DFT results

compound  system  method  work function after adsorption [eV]
pristine Ru(0001)  intact adsorbed Zr(NMe2)4, surface concentration Γ = 0.99 nm⁻²  r2SCAN on r2SCAN+rVV10 geometries  3.21